First-principles data

the reaction Mo(CH2CHCH2)Cp(CO)* → Mo(CH2CHCH2)(Cp)* + CO* on Mo(110)
functional: rev-vdW-DF2
remark: this method missed its lab check
reaction barrier measured from the adsorbed reactant: 0.78 eV

AlN, point defect P(N)
functional: r2SCAN
remark: this charge state isn't settled
Bader charge of the P atom in charge state +6: 2.05 e
Bader charge of the P atom in charge state +3: -0.54 e
Bader charge of the P atom in charge state +1: -1.88 e
Bader charge of the P atom in charge state 0: -2.37 e